DFT results

Compound & Symmetry & Case & Method & Remark & Result & experiment \\
\hline
Mg2 O3 Zn1 & - & film with its surfaces parallel to the (001) planes, roughly 13 Å in thickness, corresponding to a {100} face of the cubic parent & HLE17 & - & valence band maximum below the vacuum level 6.51 eV & - \\
trigonal Al6 Co1 Cu2 Rh1 & P3m1 & neutral antisite rhodium on the aluminum sublattice (Rh_Al) (next to 6 Al, 3 Co, 1 Cu and 1 Rh), 30-atom supercell & HISS & - & density of states within about 0.4 eV of the Fermi energy 0.308 states/eV per atom & - \\
orthorhombic Ba6 Hf3 O14 Zr1 & Amm2 & - & r²SCANh & - & calculated electronic band gap 4.82 eV & - \\
Sc2Ti2CBi2 & I4/mmm & - & PET-MAD-S 1.6 (machine-learned potential) & without LO-TO splitting & highest optical phonon frequency at Γ 575 1/cm & - \\
Cr2O3 & Immm & - & r2SCAN & not the ground state & lattice parameter along the a axis 2.913 Å; b 3.907 Å; cell parameter along the c axis 9.109 Å; crystallographic density D_x 4.868 g/cm3; avg. NN distance r_NN 1.985 Å; shortest nearest-neighbor distance 1.974 Å & Cr2O3 (corundum, R-3c): density = 5.25 g/cm³ \\
LaYBi & I4/mmm & Sr substituting for La, 1 in 10 & r²SCAN+SOC & doubtful: it includes the strain energy of another functional's geometry & substitutional energy 0.64 eV & - \\
corundum-type divanadium trioxide (11-20) & - & 4.8 Å slab & r2SCAN & - & density of states within about 0.2 eV of the Fermi energy 0.256 states/eV per atom; spin polarization ratio near the Fermi energy 100 %; maximum atom-resolved spin moment 1.910 Bohr magnetons & - \\
orthorhombic Ga1 Ge3 Ti2 (110) & Amm2 & 7.7 Å slab & r²SCAN+SOC & doubtful: it includes the strain energy of another functional's geometry & surface energy per unit area 1.34 J/m^2 & - \\
monoclinic S3 Se5 Ta1 W3 & Pm & neutral antisite selenium on the sulfur sublattice (Se_S) (site 1 of 3), vs. pure elements, 24 atoms/cell & LDA & doubtful: it includes the strain energy of another functional's geometry & E_form 0.74 eV & - \\
triclinic Ag4 Ge2 Hg2 S3 Se4 Te1 & P1 & - & HSE06 & doubtful: it includes the strain energy of another functional's geometry & excess enthalpy over a mechanical mixture of C2 Ag2HgGeS2Se2 and C2 Ag2HgGeTe2Se2 10.60 meV atom⁻¹ & - \\
orthorhombic Ga1 Mg2 Mn1 N4 (110) & Pmn21 & 8.5 Å slab & MS1 & - & magnetization M 0.25 μ_B/atom & - \\
orthorhombic As11 Co6 La6 Ni6 P1 & C222 & - & OFR2 & - & density of states within about 0.4 eV of the Fermi energy 0.610 states/eV per atom & - \\
trigonal Al2 Cu4 Zn3 (10-10) & P-3m1 & 10.8 Å slab & HSE06 & - & density of states within about 0.2 eV of the Fermi energy 0.272 states/eV per atom & - \\
monoclinic Ba1 Cu4 P2 (110) & C2/m & 11.4 Å slab & r²SCAN+SOC & - & work function Φ 4.44 eV & - \\
rhombohedral ScI3 (scandium(III) iodide) & R-3 & atomically thin sheet, 3 monolayers & HISS & - & electron affinity χ 3.56 eV & - \\
hexagonal Ge1 In1 N2 Zr4 & P-6m2 & - & r²SCAN+SOC & - & calculated electronic band gap 0.00 eV & - \\